ωB97M-V//r2SCAN+rVV10 run on a-SiO₂ (4.1 OH/nm²), reaction O-H* + Mn(EtCp)2 → O-Mn(EtCp)* + EtCpH (Mn(EtCp)2 = bis(ethylcyclopentadienyl)manganese), 1.45 nm² cell (remark: not checked against measurements; one patch of a glass that a learned potential made; the gas's spin state is unsure; the slab has a lower form) finished: reaction energy (from the separated reactants to the adsorbed products) = -1.72 eV, reaction energy (from the separated reactants to the separated products) = -0.42 eV, reaction energy (from the separated reactants to the separated products, with the surface annealed) = -0.76 eV
r2SCAN+rVV10 run on (0001) surface of β-Si₃N₄ bearing 6.0 chlorine atoms and 6.0 NH groups per square nanometer, reaction Ru(tmm)(CO)3 → Ru(tmm)(CO)2* + CO (Ru(tmm)(CO)3 = tricarbonyl(trimethylenemethane)ruthenium), 1.50 nm² cell (remark: not checked against measurements) finished: reaction energy (from the separated reactants to the adsorbed products) = 1.23 eV, reaction energy (from the separated reactants to the separated products) = 1.34 eV, desorption energy of the gaseous product = 0.11 eV
ωB97M-V//r2SCAN+rVV10 run on a-HfO₂ (6.7 OH/nm²), reaction [C4H9S]* + HfCpCl3 → Cl* + [C4H9S]Hf(C5H5)Cl2 (HfCpCl3 = trichloro(cyclopentadienyl)hafnium) at a full inhibitor layer of butanethiol (bound by BuSH + OH* → C4H9S* + H2O; 3.3 per nm²), 1.19 nm² cell (remark: not checked against measurements; one patch of a glass that a learned potential made) finished: reaction energy (from the separated reactants to the separated products) = 0.22 eV
rev-vdW-DF2//r2SCAN+rVV10 run on TiN(111) ending in a complete oxygen layer at the would-be nitrogen sites, with every third O atom bonded to H, reaction O-H* + CoCp(CO)2 → O-Co(CO)2* + CpH (CoCp(CO)2 = dicarbonyl(cyclopentadienyl)cobalt), 0.93 nm² cell (remark: not checked against measurements) finished: reaction energy (from the separated reactants to the separated products) = 1.10 eV
optB88-vdW//r2SCAN+rVV10 run on bare W(110), reaction Al(iBu)3 → Al(iBu)2* + iBu* (Al(iBu)3 = triisobutylaluminium) at a full inhibitor layer of aniline (bound by aniline → C6H6N* + ½ H2; 2.7 per nm²), 1.48 nm² cell (remark: not checked against measurements) finished: reaction energy (from the separated reactants to the adsorbed products) = 1.40 eV
rev-vdW-DF2//r2SCAN+rVV10 run on bare Cu(111) surface, reaction [C6H6N]* + Si(NCO)4 → NCO* + [C6H6N]Si(NCO)3 at a full inhibitor layer of aniline (bound by aniline → C6H6N* + ½ H2; 5.4 per nm²), 1.48 nm² cell (remark: not checked against measurements; a surface atom is drawn up, over an unknown barrier) finished: reaction energy (from the separated reactants to the adsorbed products) = 0.71 eV
optB88-vdW//r2SCAN+rVV10 run on GaN(0001) with 0.75 ML OH + 0.25 ML H₂O on the surface Ga atoms, reaction MoCl5 → MoCl5* (in which the surface's O-H bond parts), 1.05 nm² cell (remark: not checked against measurements; the polar slab has an unscreened field; the slab has a lower form) finished: reaction energy (from the separated reactants to the adsorbed products) = -1.35 eV
r2SCAN+rVV10 run on amorphous MoO3 with 4.1 OH per nm² (a model of molybdenum's native oxide), reaction O-[C4H12NSi]* + Ru(EtCp)2 → O-Ru(EtCp)* + [C4H12NSi]EtCp (Ru(EtCp)2 = bis(ethylcyclopentadienyl)ruthenium) at a full inhibitor layer of bis(dimethylamino)dimethylsilane (bound by SiMe2(NMe2)2 + H* → SiC4H12N* + C2H7N; 2.0 per nm²), 1.46 nm² cell (remark: not checked against measurements; one patch of a glass that a learned potential made) finished: reaction energy (from the separated reactants to the separated products) = 2.53 eV
RPBE//r2SCAN+rVV10 run on uncovered cubic TaN(100) in a distorted form, reaction Ru(dmbd)(CO)3 → Ru(dmbd)(CO)2* + CO* (Ru(dmbd)(CO)3 = tricarbonyl(2,3-dimethylbutadiene)ruthenium), 1.54 nm² cell (remark: not checked against measurements; a structure isn't fully relaxed; its electronic state is in doubt; the ideal slab's distortion is peculiar to this cell) finished: reaction energy (from the separated reactants to the adsorbed products, with the surface annealed) = -0.33 eV
r2SCAN+rVV10 run on Mo(110) surface covered by half a monolayer of oxygen on triply coordinated sites in a (2×1) pattern, reaction [C6H6N]* + HfCl4 → Cl* + [C6H6N]HfCl3* at a full inhibitor layer of aniline (bound by aniline → C6H6N* + ½ H2; 3.9 per nm²), less one molecule per cell,, 1.82 nm² cell (remark: not checked against measurements) finished: reaction energy (from the separated reactants to the adsorbed products) = -0.70 eV, reaction energy (from the separated reactants to the separated products) = 1.77 eV
optB88-vdW//r2SCAN+rVV10 run on bare Ru(0001) surface, reaction [C4H6O2]H* + RuO4 → [C4H6O2]ORuO2(OH)* at a full inhibitor layer of butanoic acid (bound by nPrCOOH → C4H7O2* + ½ H2; 6.3 per nm²), less one molecule per cell,, 1.57 nm² cell (remark: not checked against measurements) finished: reaction energy (from the separated reactants to the adsorbed products) = -1.05 eV
r2SCAN+rVV10 run on Si(100)-(2×1), with one H on each dimer atom, carrying the product of Si-H* + Ru(cymene)(chd) → Si-Ru(cymene)(chd·H)*, reaction Ru(cymene)(chd·H)* + H2 → RuH(cymene)* + chd·H2, 1.18 nm² cell (remark: not checked against measurements; the gaseous product is hardly bound there; the precursor's own reaction is doubtful) finished: reaction energy (from the separated reactants to the adsorbed products) = -0.33 eV